First-principles data

According to r²SCAN+rVV10 on rescaled rev-vdW-DF2 geometries, In-doped stepped Ru(10-15) (one dopant atom on the Ru site 2.3 Å below the surface) (remark: the same calculation in rev-vdW-DF2 missed its lab check on pure metals) has a substitution energy (In taken from gaseous InH3 minus 3/2 H2, Ru returned to solid Ru) of -1.28 eV and a segregation energy (from the like site 3.9 Å deep, negative if this site is favored) of -0.02 eV.
According to GGA-PBEsol, the band of the rock of CH3 bonded to C (mixed with the skeletal bend at N bonded to two C and Hf; skeletal bend at Hf bonded to Ge and three N; the 4th highest in wavenumber of 4 such; 2 modes per cell) at the reacting site after the step Ge-H* + Hf(NEtMe)4 → Ge-Hf(NEtMe)3* + HNEtMe on Ge(100)-(2×1) with the dangling bond of each dimer atom saturated by H (1.3 nm² surface cell) (remark: not checked against measurements; the product may have lower forms; rough, from few k-points) has an infrared intensity (per cell, summed over both in-plane directions) of 41 km/mol.
According to ωB97M-V//ωB97X-D3(BJ), gaseous Ni(OH)(acac) (name: (acetylacetonato)(hydroxo)nickel) has a change in the anion's energy on relaxing from the neutral's geometry of -0.31 eV.
According to optB88-vdW//r²SCAN+rVV10, an inhibitor layer of 1-hexyne (bound by BuCCH → C6H9* + ½ H2) on W(110) (clean surface) (surface cell area 1.48 nm²) (remark: r2SCAN+rVV10 missed its lab check on layers' densities and losses) has a reaction energy per added molecule (from 4 to 4.7 per nm²) of -3.18 eV.
According to RPBE//r²SCAN+rVV10, the reaction H* + H* → H2(g) (recombinative desorption) at two neighbouring top atoms (Ga-H and Ga-H) on H-covered GaN(0001), with one Si atom in the nearest like top site that isn't bonded to the site (H on three top atoms in four, 1.05 nm² cell) (remark: not checked against measurements; its electronic state is in doubt) has a reaction energy (to the separated products) of 1.81 eV and a desorption energy of the gaseous product of 0.07 eV.
At the rev-vdW-DF2 level, cubic hafnium(IV) nitride shows a shortest Hf-Hf distance of 3.133 Å, a shortest Hf-N distance of 2.212 Å and a shortest N-N distance of 2.602 Å.
According to ωB97M-V/C-PCM//B3LYP-D4, the aqueous cleavage of the B-N bond of B(NH2)(OH)-NHB(NH2)2 (a cluster model of boron nitride) by OH⁻ (plus 3 explicit H2O, etchant conc. 1 M, proceeding associatively) (remark: this method missed its lab check) has a Gibbs energy of the reactant complex relative to the separated reactants (25 °C) of 28.4 kJ/mol, a Gibbs energy of the first transition state relative to the separated reactants (B-O forms, 25 °C) of 84.9 kJ/mol, a Gibbs energy of the first intermediate relative to the separated reactants (adduct, 25 °C) of 44.2 kJ/mol, a Gibbs energy of the second transition state relative to the separated reactants (H transfer, 25 °C) of 75.1 kJ/mol, a Gibbs energy of the second intermediate relative to the separated reactants (adduct, 25 °C) of 61.6 kJ/mol and a Gibbs energy of the third transition state relative to the separated reactants (B-N breaks, 25 °C) of 59.8 kJ/mol.
According to LAK, polarite (BiPbPd2) (geometry optimized at the r²SCAN level, axis convention b < a < c) has a mean Fermi velocity of 6.40 ×10⁵ m/s.
According to LAK on r²SCAN geometries, an O atom (neighbours Zn at 1.97 Å (which has 4 O), In at 2.13 Å (4 O), Zn at 2.23 Å (5 O), In at 2.23 Å (4 O); 2.23 Å from the defect) at an O vacancy (charge +1; the missing O was bonded to 3 In; nearest metals In at 2.0 Å, In at 2.0 Å, In at 2.2 Å, Zn at 3.2 Å and Zn at 3.2 Å) in indium zinc oxide (amorphous, 1 In per 5 Zn) (remark: not checked against measurements; a learned potential made the glass; it may ionize in a larger cell; this form is never the stable one in HSE06) has an isotropic ¹⁷O hyperfine coupling of -61.7 MHz, a principal ¹⁷O hyperfine value (smallest in size) of -50.2 MHz, a principal ¹⁷O hyperfine value (middle in size) of -50.9 MHz and a principal ¹⁷O hyperfine value (largest in size) of -84.0 MHz.
According to RPBE on rescaled r²SCAN geometries, a free-standing 1.07 nm thick (001) film of TiSi2 in Fddd (with a the shortest axis and c the longest, 5 atomic layers, with 5.1 O atoms/nm² adsorbed in an ordered layer on the top face, 300 K, current along [1-10]) (remark: not checked against measurements) has a ballistic conductance per width of 5.40 G₀/nm, a ballistic conductance per cross-sectional area of 0.389 ×10¹⁵ S/m², a ratio to the bulk's ballistic conductance per area of 0.634 and a ratio to the bulk's conductivity (at the same constant relaxation time) of 0.332.
At the r²SCAN level, (-111) cleavage of gallium(III) oxide (Ga2O3) in C2/m, No. 12 (β-Ga2O3 structure, b < c < a, β = 104°, cleaved between atomic layers 0.30 Å apart, both surfaces O-terminated) (remark: on a k-mesh that may miss the band edges) shows a calculated band gap (at a rigid opening of 0.15 Å) of 2.77 eV, a calculated band gap (at a rigid opening of 0.3 Å) of 2.54 eV, a calculated band gap (at a rigid opening of 0.45 Å) of 2.31 eV, a calculated band gap (at a rigid opening of 0.6 Å) of 2.11 eV, a calculated band gap (at a rigid opening of 0.8 Å) of 1.86 eV and a calculated band gap (at a rigid opening of 1.05 Å) of 1.60 eV.
According to r²SCAN+SOC, barium aluminum silicide (BaAl2Si2) in I4/mmm, No. 139 (r2SCAN lattice parameters and atomic positions) has a ballistic conductance per area (across the (001) plane) of 0.168 ×10¹⁵ S/m², a ballistic conductance per area (across the (100) plane) of 0.190 ×10¹⁵ S/m², a ballistic conductance per area (across the (110) plane) of 0.195 ×10¹⁵ S/m², a ballistic conductance per area (across the (101) plane) of 0.191 ×10¹⁵ S/m² and a ballistic conductance per area (across the (111) plane) of 0.196 ×10¹⁵ S/m².
According to RPBE ΔSCF on r²SCAN+rVV10 geometries, a Zn atom (in C2H5Zn; bonded to C, and to 2 Si and 2 Ni of the surface) of reacted ZnEt2 (split into C2H5Zn (on Ni and Si) and C2H5 (on Si)) on pristine (010) facet of Pnma NiSi (smallest lattice constant b) (surface coverage 0.44 nm⁻²) (remark: its lab check passed, but had no case like this; the thin slab distorts; the surface is metastable, as it has a lower form; its calibration, in a metal, may not carry over; other products may be lower) has a core-level Zn 2p3/2 binding energy (from the Fermi level, calibrated to one measured line) of 1021.25 eV.
At the rev-vdW-DF2 on r²SCAN+rVV10 geometries level, the reaction Mg-O + H2O → Mg-OH + H-O of one molecule with one Mg-O bond in amorphous phase of CaMgSi2O6 (at one 2.01 Å bond picked as typical, with the attacked Mg bonded to 6 O, and the leaving O to 1 Si, 2 Mg and 1 Ca at angles of 100°, 110° and 126° to the bond) (remark: barely checked against measurements; a learned potential made the glass; other bonds change too; probably about 0.2 eV too low, to judge by coupled cluster on molecules; the search is unsure in glasses with a metal; the attacked bond doesn't fully break) shows a transition-state energy (relative to the free gas and the empty glass) of 1.36 eV.
At the LC-ωPBE-D3(BJ)/SMD//B3LYP-D4 level, the aqueous cleavage of the Si-C bond of Si(OH)3-C(SiH3)3 (a cluster model of SiC or SiCO) by acid hydrolysis with H3O⁺ (3 further explicit waters, etchant at 1 mol/L, associative path) (remark: this method missed its lab check; a structure keeps a stray imaginary mode; probably too high, as the hydronium must stay beside the bond) shows a Gibbs energy of the intermediate relative to the separated reactants (adduct, 25 °C) of 91.5 kJ/mol.
According to transition-state theory on PBEsol, a single Rh adatom at an Al-substituted A-type step of Rh(111), with every second edge atom replaced by Al (remark: the same calculation in r2SCAN+rVV10 missed its lab check on barriers; the added element's arrangement is assumed) has a rate per path of descending the step by a hop (25 °C) of 0.00044 s⁻¹, a rate per path of descending the step by a hop (100 °C) of 0.62 s⁻¹, a rate per path of descending the step by a hop (250 °C) of 2400 s⁻¹ and a rate per path of descending the step by a hop (400 °C) of 230000 s⁻¹.